Pd5GaAs [P4/mmm], r²SCAN geometry
functional: r2SCAN + Boltzmann transport with a constant relaxation time
remark: this method missed its lab check on Hall coefficients for a constant mean free path
initial slope dρ_H/dB of the ordinary Hall resistivity for B ∥ a at 295 K (negative if electron-like): 5.99 ×10⁻¹⁰ m³/C
weak-field ordinary Hall constant at 295 K for a c-axis field (positive if hole-like): 1.50 ×10⁻¹⁰ m³/C
295 K ordinary Hall coeff. (low field, avg. over directions, − for electrons, + for holes): 4.49 ×10⁻¹⁰ m³/C

beta-Si3N4 [P6_3/m], complex of a Ti-for-Si substitution and a C-for-Si substitution, charge -2, C1 symmetry, local vibrational mode: the 2nd highest of 2 found about its light atoms, in a phonon gap
functional: PBEsol at r2SCAN's lattice
remark: its lab check passed, but had no case like this; the ground state's spin is unsure; the defect has a further local mode, which wasn't calculated; further local modes may be missing; may lie within the host's longitudinal optical band
harmonic frequency ω: 762 cm-1

inward migration of atomic nitrogen at the (110) surface of molybdenum, 5.3 N/nm² (3/cell), weakest-bound adatom, surface → subsurface (≤ 2.15 Å deep), most stable site of each, rest on the surface
functional: rev-vdW-DF2
remark: not checked against measurements
overall energy barrier without zero-point correction: 2.10 eV
change in the energy barrier on including zero-point energy: -0.02 eV
pre-exp. factor (300 °C): 7e+12 s⁻¹

amorphous HfO2 with 6.7 OH per nm², surface Hf atom (bonded to 6 O, and to Cl of the adsorbate; 3.3 Å below the adsorbate-free surface's top heavy atom; one of 2 alike) beside intact adsorbed ZrCl4, coverage 0.84 per nm²
functional: HSE06 ΔSCF on r2SCAN+rVV10 geometries
remark: its lab check passed, but had no case like this; one small patch, and a learned potential made the glass; its calibration, in a metal, may not carry over; a bond of the surface opens; less sure for a transition metal in a compound
Hf 4f7/2 XPS peak position on a binding-energy scale zeroed at the adsorbate-free surface's vacuum level and calibrated with one measured line: 20.69 eV

α-cristobalite SiO2(101) with a single-silanol density of 4.9 nm⁻², band of the umbrella of CH3 bonded to N (mixed with the antisymmetric deformation of CH3 bonded to Si; 2 modes per cell) at the reacting site after the step O-H* + SiMe2(NMe2)2 → O-SiMe2(NMe2)* + HNMe2, in-plane cell area of 1.6 nm²
functional: rev-vdW-DF2
remark: not checked against measurements; the product may have lower forms
integrated IR absorption intensity per cell, polarised along the surface normal: 2.7 km/mol

Si2N2O [Cmc2_1], Cu-for-Si substitution, charge 0, spin 3/2, about C1 symmetry, nucleus: Si with 1 O at 1.62 Å and 3 N at 1.71 to 1.73 Å, 3.16 Å from the atom with the most spin
functional: HSE06
spin-up minus spin-down electron count in the atom's Voronoi cell: 0.002 electrons
s-orbital spin population in the atom's PAW sphere: -0.002 electrons
p-projected spin magnetization within the atom's PAW sphere: -0.003 electrons
d-projected spin magnetization within the atom's PAW sphere: 0.004 electrons

the aqueous equilibrium [Ga(C2H4NO2)(H2O)4]²⁺ + C2H4NO2⁻ ⇌ [Ga(C2H4NO2)2(H2O)2]⁺ + 2 H2O, ligand, in any protonation state: glycinate
functional: PBE0-D3(BJ)/SMD//B3LYP-D4 with 12 explicit outer waters
remark: the same calculation in ωB97M-V/SMD missed its lab check; the method's mean absolute error on like measurements is 2.2 log units
log10 of the association constant at 25 °C: 9.5

gas-phase ion-pair formation e⁻ + ZnMe(NEtMe) → ZnMe⁻ + NEtMe⁺ (rearranged) + e⁻
functional: B2GP-PLYP-D3(BJ)//ωB97X-D3(BJ)
remark: not checked against measurements
thermodynamic threshold energy at 0 K: 7.43 eV

the coincidence interface of W(110) with N-terminated TiN(111), matched at 14:13 surface cells, rotated by 0.8°, TiN strained by 0.8% and -2.2%
functional: r²SCAN
remark: an idealized interface
lowest formation energy of an interfacial W vacancy (against bulk W): 0.93 eV
lowest formation energy of an interfacial W interstitial (against bulk W): 2.73 eV

GaAs, Ru-for-Ga substitution, charge +1, atom: As with 1 Ru at 2.37 Å and 3 Ga at 2.50 Å, 2.4 Å from the defect
functional: HSE06 ΔSCF on r2SCAN geometries
remark: such values missed their lab check; one k-point can split like atoms by about 0.3 eV
As 3d XPS chemical shift relative to the defect-free host: 0.36 eV

Ag(111) + 0.9 Cl nm⁻² (terrace), etch step *AgCl + *Cl → AgCl2(g) (the Ag is an adatom, and takes Cl from the terrace), surface area of 1.15 nm² per cell
functional: RPBE//r2SCAN+rVV10
remark: not checked against measurements; the open-shell product is less sure
energy of reaction with the products at infinite separation: 1.88 eV
energy to desorb the gaseous product: 1.85 eV
E_des of the product from its lowest-energy adsorbed state found: 2.13 eV

polar orthorhombic (Pca21) ZrO2 with Ce on 12.5% of the cation sites, with the dopants filling adjacent cation planes in turn, normal to the polar phase's c axis, stress-free, Zr28Ce4O64 cell
functional: HSE06
mean static relative permittivity at constant strain: 28.2
low-frequency dielectric constant along [100], the long axis, at constant strain: 22.9
static dielectric constant along b at fixed strain: 29.0
static dielectric constant along the polar c axis at fixed strain: 32.7

InGaZnO4 in the amorphous state, O atom (bonded to 1 In and 3 Zn at 1.94 to 2.20 Å), defect-free, melt-quenched sample 5
functional: HSE06 on r2SCAN geometries
remark: such values missed their lab check; a learned potential made the glass
¹⁷O quadrupolar coupling constant C_Q: 3.62 MHz

suspended 8-cation-layer-thick TiO2 membrane cut parallel to the (100) plane of anatase (I41/amd), bare surfaces
functional: LDA on r2SCAN+rVV10 geometries
remark: not checked against measurements
surface energy σ (mean of both faces): 0.91 J/m^2
magnitude of the vacuum-level step across the film: 0.00 eV

Br loss from CH3Br* to give CH3* and Br* on the Si-terminated (210) facet of TiSi (axis convention b < c < a)
functional: optB88-vdW//rev-vdW-DF2
remark: the same calculation in rev-vdW-DF2 missed its lab check
intrinsic activation energy of the surface step, from the adsorbed reactant: 0.73 eV
ETS relative to the gas-phase reactant: -0.11 eV

baddeleyite (ZrO2), complex of a Ti-for-Zr substitution and a Si-for-Zr substitution, charge 0, C1 symmetry, local vibrational mode: the 3rd highest of 3
functional: r²SCAN
remark: the structure may be metastable in r2SCAN; may lie within the host's longitudinal optical band
KE(O)/KE(mode) for O at 1.66 Å from defect Si (higher ratio of 2 such atoms): 0.43
fraction of the mode's kinetic energy localized on the defect's Si atom: 0.28
fractional contribution to the kinetic energy of the mode from one oxygen atom located 1.64 Å from the defect silicon: 0.08
fractional contribution to the kinetic energy of the mode from one oxygen atom located 1.71 Å from the defect silicon: 0.07
KE(O)/KE(mode) for O at 1.66 Å from defect Si (lower ratio of 2 such atoms): 0.07